DFT results

orthorhombic V$_{2}$Pd$_{7}$Te$_{2}$ (space group Amm2) by DFT (PBEsol) -> modulus of rigidity 40 GPa, elastic modulus (E) 110 GPa
Ba5Ti8ReO23 (space group P1) by r2SCAN+U -> modulus of rigidity 82 GPa, elastic modulus (E) 204 GPa
orthorhombic Li$_{2}$CoN (space group Immm) by DFT (PBEsol) -> modulus of rigidity 50 GPa, elastic modulus (E) 122 GPa
trigonal MnTiTe$_{2}$ (space group P$\bar{3}$m1) by DFT (r2SCAN) -> modulus of rigidity 29 GPa, elastic modulus (E) 75 GPa
MnFeB (space group C2/m) by DFT (r2SCAN) -> modulus of rigidity 135 GPa, elastic modulus (E) 325 GPa
tetragonal In$_{2}$SbAs (space group P$\bar{4}$m2) by r2SCAN+rVV10 -> modulus of rigidity 25 GPa, elastic modulus (E) 64 GPa
NaMo3Se3 (space group P63/m) by r2SCAN+rVV10 -> modulus of rigidity 24 GPa, elastic modulus (E) 62 GPa
orthorhombic CuAlW$_{2}$N$_{4}$ (space group Pnnm) by DFT (r2SCAN) -> modulus of rigidity 162 GPa, elastic modulus (E) 412 GPa
Y2Cu2O5 (space group I41/amd) by DFT (r2SCAN) -> modulus of rigidity 48 GPa, elastic modulus (E) 129 GPa
triclinic Bi$_{4}$O$_{7}$ (space group P$\bar{1}$) by DFT (r2SCAN) -> modulus of rigidity 41 GPa, elastic modulus (E) 105 GPa
orthorhombic FeCoAl$_{4}$ (space group F222) by DFT (r2SCAN) -> modulus of rigidity 51 GPa, elastic modulus (E) 137 GPa
monoclinic Y$_{2}$MgSe$_{4}$ (space group C2/m) by r2SCAN+rVV10 -> modulus of rigidity 28 GPa, elastic modulus (E) 71 GPa
cubic perovskite KTO by DFT (PBEsol) -> modulus of rigidity 129 GPa, elastic modulus (E) 319 GPa; vs lab value: shear modulus 124 GPa, Young's modulus 316 GPa
orthorhombic Cs$_{3}$SrPtBi (space group Pmn2$_{1}$) by DFT (r2SCAN) -> modulus of rigidity 8 GPa, elastic modulus (E) 20 GPa
FeGaO3 (space group C2/m) by r2SCAN+U -> modulus of rigidity 68 GPa, elastic modulus (E) 181 GPa
Mn4Co8Ge3P (space group Pm-3m) by DFT (r2SCAN) -> modulus of rigidity 89 GPa, elastic modulus (E) 230 GPa
V3SiC2 (space group P63/mmc) by DFT (r2SCAN) -> modulus of rigidity 134 GPa, elastic modulus (E) 338 GPa
hexagonal Ba$_{2}$CeTi$_{3}$H$_{3}$O$_{6}$ (space group P6$_{3}$/mmc) by DFT (r2SCAN) -> modulus of rigidity 63 GPa, elastic modulus (E) 160 GPa
HfTaFe6 (space group P-6m2) by DFT (r2SCAN) -> modulus of rigidity 97 GPa, elastic modulus (E) 246 GPa
HfZrPt6 (space group R-3m) by DFT (r2SCAN) -> modulus of rigidity 108 GPa, elastic modulus (E) 282 GPa
orthorhombic LuCuO$_{3}$ (space group P2$_{1}$2$_{1}$2$_{1}$) by r2SCAN+U -> modulus of rigidity 72 GPa, elastic modulus (E) 187 GPa
Ti2NbAl (space group Pm) by DFT (r2SCAN) -> modulus of rigidity 58.6 GPa, elastic modulus (E) 153 GPa
triclinic CuMn$_{2}$O$_{3}$ (space group P$\bar{1}$) by r2SCAN+U -> modulus of rigidity 37 GPa, elastic modulus (E) 102 GPa
hexagonal ErCoGe (space group P6$_{3}$mc) by DFT (r2SCAN) -> modulus of rigidity 62 GPa, elastic modulus (E) 152 GPa
MgInF5 (space group C2/c) by DFT (r2SCAN) -> modulus of rigidity 42 GPa, elastic modulus (E) 109 GPa
tetragonal RaMn$_{2}$N$_{2}$ (space group I$\bar{4}$m2) by DFT (r2SCAN) -> modulus of rigidity 52 GPa, elastic modulus (E) 133 GPa
hexagonal Nb$_{3}$V$_{2}$N$_{6}$ (space group P6$_{3}$/mcm) by DFT (PBEsol) -> modulus of rigidity 178 GPa, elastic modulus (E) 439 GPa
hexagonal Mn$_{2}$GaN (space group P6$_{3}$/mmc) by DFT (PBEsol) -> modulus of rigidity 95 GPa, elastic modulus (E) 245 GPa
rhombohedral Fr$_{2}$NiFeO$_{4}$ (space group R$\bar{3}$) by r2SCAN+U -> modulus of rigidity 27 GPa, elastic modulus (E) 71 GPa
rhombohedral Mo$_{3}$Mn$_{2}$C (space group R3) by DFT (PBEsol) -> modulus of rigidity 100 GPa, elastic modulus (E) 262 GPa
hexagonal TaMn$_{2}$SiC$_{2}$ (space group P6$_{3}$/mmc) by DFT (r2SCAN) -> modulus of rigidity 127 GPa, elastic modulus (E) 304 GPa
tetragonal BaGeSb$_{2}$ (space group I$\bar{4}$2d) by DFT (r2SCAN) -> modulus of rigidity 11 GPa, elastic modulus (E) 30 GPa